Simulation summary

crystal; symmetry; case; method; remark; result
Ni4GeSi3; P21; pressurized to 8 GPa; PBE; -; DOS near E_F (about ±0.4 eV) 0.264 states/eV per atom
Ge2SbGaTe5; P3m1; +2% biaxial strain in the (0001) plane; PBE+rVV10L; doubtful; DOS near E_F (about ±0.2 eV) 0.226 states/eV per atom
Ga2PAs; Pmn21; +2.4% uniaxial strain along [010]; GFN1-xTB (tight binding); -; "strain energy per atom 3.466 meV atom⁻¹; uniaxial tensile stress (negative in compression) 1.986 GPa"
Hf3ZrO8; P-42m; -3.6% biaxial strain in the (001) plane; r2SCAN; -; calculated smallest direct gap 5.212 eV